crystal	symmetry	system	functional	lowest q = 0 optical phonon frequency ν$_{opt}$ (minus sign if imaginary) [cm-1]
trigonal C$_2$Ge$_5$Si$_5$	P3m1	-	MACE-MPA-0 (machine-learned potential)	45.40
hexagonal-diamond Ge	P63/mmc	+2.4% biaxial strain in the (0001) plane, other dimensions held	DFT-LDA	56.42
Cu2ZnGeTe4	I-42m	-1.5% uniaxial strain along [001]	PET-OMat-S (machine-learned potential)	49.97
1T-HfS2	P-3m1	-3% biaxial strain in the (0001) plane, other dimensions held	DFT-LDA	154.4
Li2BiAsO6	R3	-	MACE-MPA-0 (machine-learned potential)	104.5
trigonal AlGaInSb$_3$	P3m1	-	DFT (PBEsol)	32.70
tetragonal CoNiSi$_4$	P4/mmm	at 6 GPa	CHGNet 0.3.0 (machine-learned potential)	53.33
α-GeTe	R3m	+3% biaxial strain in the (0001) plane	r2SCAN+rVV10	55.41
rhombohedral Sb$_2$Se$_2$Te	R-3m	+3% biaxial strain in the (0001) plane	PET-OMat-S+D3(BJ) (machine-learned potential)	61.73
trigonal GeSi$_2$Sn	P3m1	-	PET-MAD-S 1.6 (machine-learned potential)	66.04
AgAu2	Immm	-1.5% biaxial strain in the (001) plane	DFT (PBEsol)	72.16
CuAu-ordered Ga2SbAs	P-4m2	-1.6% biaxial strain in the (100) plane	DFT (PBEsol)	55.12
CaH$_2$O$_2$	-	two-dimensional (2D) nanosheet	PW91	236.6
trigonal AsCuILu	P3m1	-	PET-OMat-S+D3(BJ) (machine-learned potential)	23.83
TiCo3Al2	P-3m1	-	EAM (force field)	102.3
hcp Ag	P6$_3$/mmc	+1.2% biaxial strain in the (10-10) plane	EAM (force field)	71.29